Computed values

According to r2SCAN meta-GGA, a neutral Pt antisite on the Fe site in Ni3Pt3Fe2 in Pmmm (32-atom supercell, elemental reference states) has a formation energy of 0.85 eV.
At the r2SCAN+SOC level, neutral interstitial Al in AlHf2N in R-3m (28-atom supercell, elemental reference states) (remark: doubtful: it includes the strain energy of another functional's geometry) shows a formation energy of 2.33 eV.
At the HSE06 hybrid DFT level, Cr5Mo4 in I4/mmm shows a density of states within about 0.4 eV of the Fermi level of 0.481 states/eV per atom.
At the DFT (PBEsol) level, NiPd3 in I4/mmm shows an elastic constant C12 of 185.0 GPa, an elastic constant C13 of 175.0 GPa, an elastic constant C33 of 267.0 GPa, an elastic constant C44 of 96.85 GPa, a largest spin moment on one atom of 0.897 μB and a Poisson's ratio (Hill average) of 0.351.
At the DFT (PBEsol) level, substitutional Ga on the Ge site in Al3PdCa3Ge2 in P31m (sublattice concentration 1/6) shows a substitution energy of 0.70 eV.
According to r2SCAN+rVV10, CdCa2I6 in P-31m has a hole mass (harmonic mean over directions) of 0.717 m_e.
According to HSE06 hybrid DFT, a neutral Te antisite on the Mo site (next to 6 Te) in ordered W0.25Mo0.75S0.5Te1.5 in Imm2 (cell size N_atoms = 24) has a theoretical gap between filled and empty levels of 0.000 eV.
According to PBEsol+DMFT, Ni5Pt2 in I4/mmm has a theoretical band gap of 0.00 eV.
According to DFT-LDA, Bi substituting for S in Cd3STe2 in P3m1 (1 in 4) (remark: doubtful) has a net spin moment of the cell of 0.001 μB and a largest spin moment on one atom of 0.000 μB.
At the SevenNet-l3i5 (machine-learned potential) level, AgBa2O4 in I4/mmm shows a formation energy of -1.55 eV per atom.
At the HSE06 hybrid DFT level, substitutional Br on the S site (site 2 of 3) in PtSnS3Te in P3m1 (sublattice concentration 1/12) (remark: doubtful: it includes the strain energy of another functional's geometry) shows a substitution energy of 1.02 eV.
At the HSE06 hybrid DFT level, SnCuNb(010) in Pnma (film 7.8 angstroms in thickness) shows a density of states within about 0.2 eV of the Fermi level of 0.372 states/eV per atom.
As measured, VB (Cmcm) has a formation enthalpy of -33.1 kcal/mol (298 K). At the DFT (PBEsol) level, VB in Pnma shows a formation energy of -0.90 eV per atom.
When undoped ZrS2 (P-3m1) is measured, the band gap is 1.7 eV. According to DD-PBE0, a neutral missing Zr atom (site 1 of 2) in zirconium disulfide in C2/m (cell size N_atoms = 36) has a theoretical widest gap near the Fermi level of 1.905 eV and a theoretical gap between filled and empty levels of 1.905 eV.
According to HSE06 hybrid DFT, the (100) surface of InAl4As3Sb2 in C2 (4.7 Å film) has a theoretical band gap of 0.38 eV.
At the r2SCAN+D4 level, Bi5SbS9 in Cm shows a mean electron effective mass of 0.23 electron masses.